Simulation summary

1. GeNiPtSi (110) (P4mm), 7.1 Å film: PBE work function φ 4.93 eV
2. zinc-blende GaAs (F-43m), (110) surface, 6.1 Å film: SCAN CBM depth below vacuum 4.71 eV; vs expt.: electron affinity 4.07 eV (single crystal, (110) face, photoelectric threshold minus gap)
3. KMgZn3AsO3 (Amm2): WC atomic volume 16.7 A^3/atom
4. SbNbSe4 (P2/m), sheet, 3 layers: PBE+D3(BJ) DOS near E_F (about ±0.2 eV) 0.193 states/eV per atom
5. C16 RhZr2, iron-for-rhodium substitution, 1 in 8: PBEsol substitution energy E_sub 1.26 eV
6. MoSSe (P-3m1), sheet, 1 layer: vdW-DF-cx (remark: doubtful) ionisation energy 5.98 eV
7. CGeSn2 (P3m1): PBE length of lattice vector a 3.949 Å, unit cell dimension c 6.724 Å, ρ_calc 5.891 g/cm³, mean distance to the closest neighbouring atom 2.348 Å, shortest nearest-neighbor distance 2.230 Å
8. ZrTiSi2 (Pmn21), (010) surface, 20.3 Å film: PBE mean distance to the closest neighbouring atom 2.531 Å, film thickness (nucleus to nucleus) 18.75 Å, shortest nearest-neighbor distance 2.417 Å